DFT results

| Crystal | Symmetry | Theory | Result |
|---|---|---|---|
| monoclinic Nb3SBr6Cl | Cm, #8 | HSE | theoretical energy gap 1.61 eV |
| orthorhombic Zr3CBi | Cmcm, #63 | r²SCAN | r2SCAN superconducting coherence length in the clean limit 1340 nm; intrinsic London penetration depth calculated with r²SCAN 74 nm; twice the first moment of the Eliashberg function α²F(ω) in r2SCAN 268 meV²; ω_log 16.5 meV |
| monoclinic Cd2ZnTe3 | Cc, #9 | HSEsol | E_form -0.55 eV per atom |
| rhombohedral CdIn4P4Se | R3m, #160 | r2SCAN+rVV10 | shear modulus G 29 GPa; elastic modulus 76 GPa |
| rhombohedral ordered Mg0.5Zn0.5Te0.5S0.5 | R3m, #160 | DD-RSH-CAM with spin-orbit coupling | theoretical difference between the lowest direct and fundamental band gaps (E_dir − Eg) in DD-RSH-CAM 0.00 eV |
| hexagonal LuScO3 (lutetium scandate) | P6_3cm, #185 | r²SCAN | average volume per atom 12.9 Å^3/atom |
| orthorhombic LaNiGe2 | Cmcm, #63 | r²SCAN | magnetization M 0.00 μB/atom |
| Bi2GeO5 | Cmc21 | G₀W₀@r2SCAN (with r2SCAN's spin-orbit coupling added) | theoretical minimum direct band gap (G0W0+SOC) 4.03 eV; theoretical Eg,dir − Eg (G0W0+SOC) 0.18 eV |
| cubic Ni7Be | Fm-3m, #225 | r²SCAN | shear modulus G 101 GPa; elastic modulus 261 GPa |
| orthorhombic SrLa2BeO5 | Pna2_1, #33 | HSE | E_form -3.23 eV per atom |
| monoclinic Ti6C3O2 | C2/m, #12 | r²SCAN | mass density 4.98 g/cm³; decomposition energy ΔEd (compound minus competing phases) -40 meV/atom; E_coh per atom 6.83 eV per atom; Fermi-level density of states 0.31 per eV per atom |
| tetragonal TiTaCu | P4/nmm, #129 | r²SCAN | mass density 10.46 g/cm³; decomposition energy ΔEd (compound minus competing phases) 37 meV/atom; E_coh per atom 5.57 eV per atom; Fermi-level density of states 0.89 per eV per atom |